DFT results

monoclinic ZrO$_2$ (space group No. 14), Hf-on-Zr substitution neighboring a Ga-on-Zr substitution, charge 0, spin 1/2, about C1 symmetry, nucleus: Zr with 7 O at 2.03 to 2.28 Å, 2.28 Å from the atom with the most spin by r2SCAN on HSE06 geometries (remark: a lower, rearranged state exists; the sign means little, as η is near 1) → e²qQ/h (⁹¹Zr) -25.3 MHz